{"formula": "H-doped Rh(110) (one substitutional H in the topmost layer)", "case": "H sitting off-center within the vacancy, E_f of the vacancy included", "xc": "r²SCAN+rVV10 on rescaled rev-vdW-DF2 geometries", "remark": "the same calculation in rev-vdW-DF2 missed its lab check on pure metals", "substitution energy (H taken from gaseous ½ H2, Rh returned to solid Rh) [eV]": 0.05, "segregation energy (from the like site 5.2 Å deep, negative if this site is favored) [eV]": -1.50}
{"formula": "α-cristobalite SiO2(101) with 4.9 single silanols per nm²", "case": "C atom (in C8H21N2Sn; bonded to 3 H and C; one of 3 alike) of the adsorbed product of the step O-H* + Sn(tBu)(NMe2)3 → O-Sn(tBu)(NMe2)2* + HNMe2, coverage 0.61 per nm²", "xc": "r²SCAN ΔSCF on r²SCAN+rVV10 geometries", "remark": "not checked against measurements; the product may have lower forms", "core-level C 1s binding-energy shift (relative to C bonded to 3 H and C in gaseous Sn(tBu)(NMe2)3) [eV]": 0.24, "initial-state part of the C 1s shift (relative to C bonded to 3 H and C in gaseous Sn(tBu)(NMe2)3) [eV]": 0.86, "final-state (screening) part of the C 1s shift (relative to C bonded to 3 H and C in gaseous Sn(tBu)(NMe2)3) [eV]": -0.62}